Simulation summary

## ordered NiVSi1.5Ge0.5 [P4mm, #99]
DFT-HSE06 results
electronic density of states near the Fermi level (within about 0.2 eV): 0.484 states/eV per atom

## LaLuAl2O6 [P-3m1, #164], at 15 GPa
DFT-HSE06 results
average volume per atom: 11.5 Å^3/atom

## Zr3N [P6322], on the lattice of Zr3O
DFT-PBEsol results
C44: 65.79 GPa
isotropic Poisson ratio (VRH): 0.314
vL (polycrystal): 5.905 km s⁻¹
transverse sound velocity vt of the polycrystalline aggregate: 3.077 km s⁻¹
θD from the mean sound velocity: 395.6 K

## ordered Cs2CaCl2I0.5Br1.5 [Amm2, #38], -1% uniaxial strain along [010]
DFT-PBEsol results
computed minimum direct band gap: 4.427 eV